Calculated properties

We ran DFT-HSE06 on W on Hf's site next to interstitial O in monoclinic HfO2 in P21/c (charge -1, spin 1/2, about C1 symmetry, nucleus: O with 1 W at 1.99 Å and 2 Hf at 2.07 to 2.14 Å, 1.99 Å from the atom with the most spin) and found that its ¹⁷O A-tensor eigenvalue of smallest magnitude is 7.40 MHz, its principal component of A(¹⁷O) with the second-largest magnitude is 8.03 MHz, its largest-magnitude principal value of the ¹⁷O hyperfine tensor is -13.7 MHz and its core-polarization contribution to the ¹⁷O isotropic hyperfine coupling constant is 3.91 MHz.